DFT results

Within PET-MAD corrected by r²SCAN, YCuW2O8 in P-1 (temperature: 1200) is found to have an absolute value of the average linear CTE (300–1200 K) of 8.0 ppm/°C.